DFT results

With DFT (r2SCAN), we obtain for rhombohedral C<sub>2</sub>SiZr [R3m, No. 160] (+1.5% uniaxial deformation along [0001]) a calculated bandgap of 1.2 eV.
Calculations on orthorhombic BaInSi<sub>2</sub>Ta [Cmmm, No. 65] (using the BaHfInSi<sub>2</sub> cell parameters) with DFT (PBE) yield a calculated bandgap of 0.0 eV.